With GGA-PBEsol, we obtain for CePt4 (I4/mmm) an elastic Debye temperature of 172.1 K. Calculations on ordered La2Se1.5S1.5 (Pm) (superlattice with a 1 + 1 repeat) with PET-OMat-S (machine-learned potential) yield an elastic Debye temperature of 222.2 K.